crystal  case  method  remark  quadrupole coupling C_Q of ¹⁷O [MHz]  field-gradient asymmetry η
amorphous InGaZnO₄ with a low mass density of 5.53 g cm⁻³  O atom (bonded to 4 In; 3.42 Å from the defect) at an O vacancy holding two H (charge +2; as one H on metal and a hydroxyl; the missing O was bonded to 2 In and 2 Zn; nearest metals In at 1.9 Å, In at 2.1 Å, Zn at 2.4 Å, Zn at 3.1 Å and Ga at 3.6 Å)  r2SCAN meta-GGA  such values missed their lab check; a learned potential made the glass  1.73  0.48